First-principles data

formula & case & method & remark & change in adsorption energy from the clean surface (positive if weaker) [eV] \\
\hline
HCOO adsorbed on Rh(111) precovered with 2.5 Me-amd per nm² & 1.57 nm² cell, Me-amd: N,N'-dimethylacetamidinate & r2SCAN+rVV10//rev-vdW-DF2 & the same calculation in rev-vdW-DF2 missed its lab check on clean surfaces; the slab's lower magnetic state isn't used; the clean surface's cell may differ in width & -0.12 \\